Q: What does HSE06 give for Li<sub>3</sub>Zn (space group P4/mmm) (remark: doubtful: it relaxed to a cell whose proportions differ from the given one's by over 8%)?
A: The calculated bandgap energy is 0.00 eV.

Task: estimate the r²SCAN result for Ag2GeS2Te (space group Imm2).
Answer: harmonic mean of the directional hole effective masses 0.191 m0

Q: What does AM05 give for Rh<sub>2</sub>ZnSi (space group P4/mmm)?
A: The DOS within ~0.2 eV of E<sub>F</sub> is 0.345 states/eV per atom and the ⟨v<sub>F</sub>⟩ is 5.426 10⁵ m/s.

Q: What does LDA (VWN) give for Zr2MoPd (space group P4/mmm) (on the lattice of Ta2MoPd)?
A: The DOS within ~0.2 eV of E<sub>F</sub> is 0.590 states/eV per atom and the ⟨v<sub>F</sub>⟩ is 3.553 10⁵ m/s.

Q: What does r2SCAN+rVV10 give for GeSb<sub>2</sub>Se<sub>4</sub> (space group R-3m) (remark: doubtful: the gap is so narrow that the bands may be inverted)?
A: The harmonic mean of the directional hole effective masses is 0.192 m0.

Task: estimate the HSE06 result for Ti2NP (space group R3m).
Answer: calculated bandgap energy 0.00 eV

Q: What does HSE06 give for Cs2K2ZnP2 (space group R-3m) (+1.5% biaxial strain in the (11-20) plane, other dimensions held)?
A: The calculated smallest valence-to-conduction band gap at the same k-point is 1.776 eV.

Task: estimate the r²SCAN result for InGa2BAs4 (space group R3m) (-1.6% biaxial strain in the (0001) plane).
Answer: DOS within ~0.2 eV of E<sub>F</sub> 0.029 states/eV per atom, strain energy per atom 5.611 meV per atom and average in-plane normal stress (+ tensile, − compressive) -2.637 GPa